First-principles data

Task: estimate the DFT-r2SCAN result for Mg₂Nb₃O₁₄Tl₃ (space group R3̄m, rhombohedral).
Answer: density 7.01 g/cm³, energy above competing phases 100 meV/atom and cohesive energy 5.25 eV/atom

Q: What does r2SCAN+U give for Cu₂O₁₁V₄ (space group C2/m, monoclinic)?
A: The density is 4.24 g/cm³ and the energy above competing phases is 25 meV/atom.